## beta-Si3N4 in P63/m, started as P63
AM05 results
energy relative to the P63/m structure: 0.00 meV/atom